First-principles data

interstitial C near the interface of amorphous Al2O3 on amorphous InGaZn4O7, 3.5 Å into the amorphous InGaZn4O7 from interface 2, bonded to 3 O at charge +4, bonded to 1 In + 2 O at charge +2 by TASK (remark: one site in one model; shallow levels aren't counted; includes a wider rearrangement of the stack) => stable charge with the Fermi level at the VBM of amorphous InGaZn4O7 4 e, stable charge with the Fermi level at the CBM of amorphous InGaZn4O7 2 e
Hf-site In near the a-HfO$_2$/a-InGaZn$_4$O$_7$ interface, d = 0.6 Å from interface 2 into a-HfO$_2$, local coordination 7 × O by HISS (remark: one site in one model; shallow levels aren't counted) => stable charge with the Fermi level at the VBM of amorphous InGaZn4O7 1 e, stable charge with the Fermi level at the CBM of amorphous InGaZn4O7 -1 e